First-principles data

crystal & case & functional & remark & result \\
\hline
clean Ge(001)-2×1 & reaction SbH3(g) → SbH2* + H* (dissociative adsorption) at the two atoms of one dimer (bare Ge and bare Ge), 2.56 nm² cell & transition-state theory on rev-vdW-DF2//r2SCAN+rVV10 & r2SCAN+rVV10 missed its lab check on barriers; a barrierless path may exist & log10 of the rate of crossing the barrier in s⁻¹ (from the gas at 1 Torr, per free site, 300 °C) 2.0; log10 of the rate of crossing the barrier in s⁻¹ (from the gas at 1 Torr, per free site, 400 °C) 2.1; log10 of the rate of crossing the barrier in s⁻¹ (from the gas at 1 Torr, per free site, 500 °C) 2.1; log10 of the rate constant of crossing the barrier in s⁻¹ (from the adsorbed state, 300 °C) 7.2; log10 of the rate constant of crossing the barrier in s⁻¹ (from the adsorbed state, 400 °C) 8.0; log10 of the rate constant of crossing the barrier in s⁻¹ (from the adsorbed state, 500 °C) 8.5 \\
low-cristobalite SiO$_2$(101) carrying 4.9 single (Q³) SiOH groups per 100 Å² & reaction In-O-H* + SiCl4 → In-O-SiCl3* + HCl (next cycle's ligand exchange; following O-H* + InMe3 → O-InMe2* + CH4 and then O-InMe2* + H2O → O-InMe(OH)* + CH4 and then O-InMe(OH)* + H2O → O-In(OH)2* + CH4; the grafted In is bonded to one O and one OH of the surface), 1.63 nm² supercell & transition-state theory on HSE06-D3(BJ)//r2SCAN+rVV10 & r2SCAN+rVV10 missed its lab check on barriers; a lower path may exist; other bonds change too; the starting surface has a lower form & log10 of the rate of crossing the barrier in s⁻¹ (from the gas at 1 Torr, per free site, 100 °C) 1.9; log10 of the rate of crossing the barrier in s⁻¹ (from the gas at 1 Torr, per free site, 200 °C) 1.7; log10 of the rate of crossing the barrier in s⁻¹ (from the gas at 1 Torr, per free site, 300 °C) 1.5; log10 of the rate of crossing the barrier in s⁻¹ (from the gas at 1 Torr, per free site, 400 °C) 1.5; log10 of the rate constant of crossing the barrier in s⁻¹ (from an intermediate, 100 °C) -2.6; log10 of the rate constant of crossing the barrier in s⁻¹ (from an intermediate, 200 °C) 0.5 \\
fluorinated (10$\bar{1}$0) facet of wurtzite-phase ZnO carrying 11.9 F per square nanometre & ligand transfer F* + SiH4 → H* + SiH3F, which hands H to a top Zn atom (originally bonded to 4 F and 1 O), 1.34 nm² surface cell & transition-state theory on r2SCAN+rVV10 & this method missed its lab check on barriers; the surface is metastable, as it has a lower form & log10 of the rate of crossing the barrier in s⁻¹ (from the gas at 1 Torr, per free site, 150 °C) -1.7; log10 of the rate of crossing the barrier in s⁻¹ (from the gas at 1 Torr, per free site, 250 °C) -0.9; log10 of the rate of crossing the barrier in s⁻¹ (from the gas at 1 Torr, per free site, 350 °C) -0.3; log10 of the rate constant of crossing the barrier in s⁻¹ (from the adsorbed state, 150 °C) 4.1; log10 of the rate constant of crossing the barrier in s⁻¹ (from the adsorbed state, 250 °C) 5.6; log10 of the rate constant of crossing the barrier in s⁻¹ (from the adsorbed state, 350 °C) 6.5 \\
adsorbate-free 4H-SiC(11$\bar{2}$0) & etch step CHF3(g) → CF2 (on 1 C and 1 Si) + F (on 1 Si) + H (on 1 C) (CHF3 breaking its C-F bond), 1.07 nm² surface cell & transition-state theory on rev-vdW-DF2//r2SCAN+rVV10 & not checked against measurements; other bonds change too & log10 of the rate of crossing the barrier in s⁻¹ (from the gas at 1 Torr, per free site, 250 °C) 4.2; log10 of the rate of crossing the barrier in s⁻¹ (from the gas at 1 Torr, per free site, 600 °C) 3.5; log10 of the rate constant of crossing the barrier in s⁻¹ (from the adsorbed state, 25 °C) 11.5; log10 of the rate constant of crossing the barrier in s⁻¹ (from the adsorbed state, 250 °C) 11.9; log10 of the rate constant of crossing the barrier in s⁻¹ (from the adsorbed state, 600 °C) 12.2 \\
amorphous Si$_2$N$_2$O with surface concentrations [NH$_2$] = 1.7 nm⁻², [OH] = 3.4 nm⁻² and [NH] = 3.4 nm⁻² & etch step (*N)(*O)2Si(NH2) + HF(g) → (*N)(*O)SiF(NH2) + *OH (HF breaking the Si-O back bond), at the Si atom initially bonded to two O (1.63, 1.64 Å) and two N (1.71, 1.72 Å), 1.63 Å bond cleaved, 1.18 nm² surface cell & transition-state theory on rev-vdW-DF2//r2SCAN+rVV10 & r2SCAN+rVV10 missed its lab check on barriers; its edge-sharing tetrahedra may be unusually reactive; one patch of a glass that a learned potential made; one site of one small amorphous model; the surface is metastable, as it has a lower form & log10 of the rate of crossing the barrier in s⁻¹ (from the gas at 1 Torr, per free site, 250 °C) 1.2; log10 of the rate of crossing the barrier in s⁻¹ (from the gas at 1 Torr, per free site, 600 °C) 1.7; log10 of the rate constant of crossing the barrier in s⁻¹ (from the adsorbed state, 25 °C) -4.1; log10 of the rate constant of crossing the barrier in s⁻¹ (from the adsorbed state, 250 °C) 3.3; log10 of the rate constant of crossing the barrier in s⁻¹ (from the adsorbed state, 600 °C) 7.3 \\
bare InAs(111)B-(2×2) & reaction Sb(CH3)3(g) → Sb(CH3)2* + CH3* (dissociative adsorption) at two atoms of one trimer (bare As and bare As), 1.92 nm² surface cell & transition-state theory on RPBE//r2SCAN+rVV10 & r2SCAN+rVV10 missed its lab check on barriers & log10 of the rate of crossing the barrier in s⁻¹ (from the gas at 1 Torr, per free site, 400 °C) -17.2; log10 of the rate of crossing the barrier in s⁻¹ (from the gas at 1 Torr, per free site, 550 °C) -13.3; log10 of the rate of crossing the barrier in s⁻¹ (from the gas at 1 Torr, per free site, 700 °C) -10.6 \\
dimerized Si(100)-(2×1) with one terminal Si-Br bond per dimer atom & etch step (*Si)2(*SiBr)SiBr + Cl2(g) → (*Si)2SiBrCl + *SiBrCl (Cl2 breaking the Si-Si dimer bond), 1.18 nm² surface cell & transition-state theory on RPBE//r2SCAN+rVV10 & r2SCAN+rVV10 missed its lab check on barriers; a lower path may exist & log10 of the rate of crossing the barrier in s⁻¹ (from the gas at 1 Torr, per free site, 25 °C) -26.0; log10 of the rate of crossing the barrier in s⁻¹ (from the gas at 1 Torr, per free site, 250 °C) -13.8; log10 of the rate of crossing the barrier in s⁻¹ (from the gas at 1 Torr, per free site, 600 °C) -7.1 \\
NH$_2$/NH-terminated β-Si$_3$N$_4$(0001) (6.0 NH$_2$/nm², 6.0 NH/nm²) & etch step (*N)2(*NH)SiBr + H2O(g) → (*N)2(*NH)Si(OH) + HBr(g) (H2O replacing Br), 1.50 nm² surface cell & transition-state theory on RPBE//r2SCAN+rVV10 & r2SCAN+rVV10 missed its lab check on barriers; the saddle may be that of another motion & log10 of the rate of crossing the barrier in s⁻¹ (from the gas at 1 Torr, per free site, 25 °C) -16.3; log10 of the rate of crossing the barrier in s⁻¹ (from the gas at 1 Torr, per free site, 250 °C) -7.8; log10 of the rate of crossing the barrier in s⁻¹ (from the gas at 1 Torr, per free site, 600 °C) -3.1 \\